Fe4Ge in P-1 | r²SCAN | Vzz(Ge) 1.77 ×10²¹ V/m² | quadrupole asymmetry parameter for germanium 0.61 | Ge quadrupolar coupling constant CQ (absolute value) 8.37 MHz | highest zero-field quadrupole resonance frequency of the Ge nuclei 1.35 MHz
SrPtWO6 in P312 | r²SCAN | Vzz(Sr) -3.42 ×10²¹ V/m² | quadrupole asymmetry parameter for strontium 0.00 | Sr quadrupolar coupling constant CQ (absolute value) 25.2 MHz | highest zero-field quadrupole resonance frequency of the Sr nuclei 4.20 MHz | Vzz(W) 14.9 ×10²¹ V/m² | quadrupole asymmetry parameter for tungsten 0.00
Cs9GaO4 in I4/mcm | r2SCAN+rVV10 | Vzz(Ga) -1.08 ×10²¹ V/m² | quadrupole asymmetry parameter for gallium 0.00 | Ga quadrupolar coupling constant CQ (absolute value) 4.46 MHz | highest zero-field quadrupole resonance frequency of the Ga nuclei 2.23 MHz | Vzz(O) 5.20 ×10²¹ V/m² | quadrupole asymmetry parameter for oxygen 0.14
Ra2AcBiO6 in R-3 | r²SCAN | Vzz(Ac) 10.4 ×10²¹ V/m² | quadrupole asymmetry parameter for actinium 0.00 | Vzz(O) 7.62 ×10²¹ V/m² | quadrupole asymmetry parameter for oxygen 0.16 | O quadrupolar coupling constant CQ (absolute value) 4.72 MHz | highest zero-field quadrupole resonance frequency of the O nuclei 1.41 MHz
Fe5Co in P-1 | r²SCAN | Vzz(Co) 2.25 ×10²¹ V/m² | quadrupole asymmetry parameter for cobalt 0.22 | Co quadrupolar coupling constant CQ (absolute value) 22.9 MHz | highest zero-field quadrupole resonance frequency of the Co nuclei 4.87 MHz
Sr2Pd6SnAs in R-3m | r²SCAN | Vzz(As) 7.43 ×10²¹ V/m² | quadrupole asymmetry parameter for arsenic 0.00 | As quadrupolar coupling constant CQ (absolute value) 55.9 MHz | highest zero-field quadrupole resonance frequency of the As nuclei 28.0 MHz
Ca2RhTaO6 in P21/c | r²SCAN | Vzz(Ta) -4.15 ×10²¹ V/m² | quadrupole asymmetry parameter for tantalum 0.27 | Ta quadrupolar coupling constant CQ (absolute value) 318 MHz | highest zero-field quadrupole resonance frequency of the Ta nuclei 67.7 MHz
Y5Ru3Ga2 in I213 | r²SCAN | Vzz(Ru) -14.9 ×10²¹ V/m² | quadrupole asymmetry parameter for ruthenium 0.90 | Ru quadrupolar coupling constant CQ (absolute value) 166 MHz | highest zero-field quadrupole resonance frequency of the Ru nuclei 44.5 MHz | Vzz(Ga) 9.44 ×10²¹ V/m² | quadrupole asymmetry parameter for gallium 0.00
FeCo14Zn in Amm2 | r²SCAN | Vzz(Fe) 2.45 ×10²¹ V/m² | quadrupole asymmetry parameter for iron 0.10 | Vzz(Zn) 0.64 ×10²¹ V/m² | quadrupole asymmetry parameter for zinc 0.24 | Zn quadrupolar coupling constant CQ (absolute value) 1.89 MHz | highest zero-field quadrupole resonance frequency of the Zn nuclei 0.560 MHz
SrCa7Mn6Ti2O24 in Amm2 | r2SCAN+U | Vzz(Sr) -4.45 ×10²¹ V/m² | quadrupole asymmetry parameter for strontium 0.42 | Sr quadrupolar coupling constant CQ (absolute value) 32.8 MHz | highest zero-field quadrupole resonance frequency of the Sr nuclei 5.39 MHz | Vzz(Ti) -3.20 ×10²¹ V/m² | quadrupole asymmetry parameter for titanium 0.09
TlSrIO6 in P-31c | r²SCAN | Vzz(Tl) 18.7 ×10²¹ V/m² | quadrupole asymmetry parameter for thallium 0.00 | Vzz(Sr) -1.39 ×10²¹ V/m² | quadrupole asymmetry parameter for strontium 0.00 | Sr quadrupolar coupling constant CQ (absolute value) 10.2 MHz | highest zero-field quadrupole resonance frequency of the Sr nuclei 1.70 MHz
Ba2Lu2O5 in Ima2 | r²SCAN | Vzz(Ba) 7.43 ×10²¹ V/m² | quadrupole asymmetry parameter for barium 0.76 | Ba quadrupolar coupling constant CQ (absolute value) 42.4 MHz | highest zero-field quadrupole resonance frequency of the Ba nuclei 23.2 MHz
MgHfZn2 in P4/mmm | r²SCAN | Vzz(Mg) -0.10 ×10²¹ V/m² | quadrupole asymmetry parameter for magnesium 0.00 | Mg quadrupolar coupling constant CQ (absolute value) 0.472 MHz | highest zero-field quadrupole resonance frequency of the Mg nuclei 0.142 MHz | Vzz(Hf) 10.8 ×10²¹ V/m² | quadrupole asymmetry parameter for hafnium 0.00
Ti2Cu4Zn3 in P-3m1 | r²SCAN | Vzz(Ti) 0.48 ×10²¹ V/m² | quadrupole asymmetry parameter for titanium 0.00 | Ti quadrupolar coupling constant CQ (absolute value) 2.85 MHz | highest zero-field quadrupole resonance frequency of the Ti nuclei 0.611 MHz
Pt2SnSb3 in Pm | r²SCAN | Vzz(Sn) -11.5 ×10²¹ V/m² | quadrupole asymmetry parameter for tin 0.19
NbSiP in I4/mmm | r²SCAN | Vzz(P) 5.65 ×10²¹ V/m² | quadrupole asymmetry parameter for phosphorus 0.00